DFT results

Q: What does PBEsol+SOC give for rhombohedral calcium plutonium oxide CaPuO4 [R-3m, no. 166]?
A: The magnetic moment is 0.30 μB/atom.

Q: What does PBEsol+D3(BJ) give for tetragonal GaAl4Sb2As3 [I-4m2, no. 119]?
A: The hole mass (harmonic mean over directions) is 0.190 m_e.

Task: estimate the PBEsol result for monoclinic C8H32B6CrO2 [P21/c, no. 14] (pressurized to 6 GPa) (remark: not the ground state; doubtful: the run may have ended in a false, metastable or unconverged electronic or spin state).
Answer: hole mass (harmonic mean over directions) 7.090 m_e and largest spin moment on one atom 1.784 μB

Task: estimate the PBEsol result for triclinic calcium titanium nitride Ca4TiN4 [P-1, no. 2] (-2% [001] uniaxial strain).
Answer: electron effective mass 0.51 m_e

Task: estimate the N12 result for tetragonal YSb2O4Cl [P4/mmm, no. 123].
Answer: lowest optical phonon at the zone centre (negative if imaginary) 66.30 cm⁻¹

Q: What does r²SCAN+rVV10 give for cubic intermetallic Fe3In [Pm-3n, no. 223] (constrained to the Fe3Cd lattice)?
A: The density of states within about 0.2 eV of the Fermi level is 0.616 states/eV per atom, the spin polarisation near the Fermi level is -34.73 % and the largest spin moment on one atom is 2.797 μB.

Q: What does AM05 give for tetragonal TlInAl2Po4 [P4/mcc, no. 124] (remark: doubtful: it includes the strain energy of another functional's geometry)?
A: The energy relative to the I422 order is -0.489 meV/atom.

Task: estimate the r²SCAN+D3(BJ) result for triclinic C4H8N10O8 [P-1, no. 2] (pressurized to 3 GPa).
Answer: longest distance from C to its first shell of neighbours 1.441 Å and change in volume -10.35 %

Task: estimate the vdW-DF-cx result for tetragonal titanium niobium antimonide TiNbSb [I4mm, no. 107] (remark: without LO-TO splitting).
Answer: highest zone-center phonon 240 cm-1

Q: What does r2SCAN give for orthorhombic lead tin sulfide Pb3SnS4 [Cmmm, no. 65] (constrained to the Pb3SnSe4 lattice)?
A: The mean distance to the nearest neighbour is 3.057 Å and the mean distance from the S site to its 6 nearest neighbours is 3.071 Å.

Q: What does r²SCAN-L give for monoclinic ruthenium palladium nickel silicide RuPd2NiSi4 [Pm, no. 6] (+1% [010] uniaxial strain, lateral dimensions fixed)?
A: The calculated band gap is 0.00 eV.

Task: estimate the MACE-MPA-0 (machine-learned potential) result for trigonal intermetallic Cd3PrBi2 [P-3m1, no. 164].
Answer: shear modulus (Hill average) 12.40 GPa, Young's modulus (Hill average) 34.09 GPa, elastic constant C11 66.41 GPa, elastic constant C12 47.71 GPa, elastic constant C13 30.55 GPa and elastic constant C33 60.53 GPa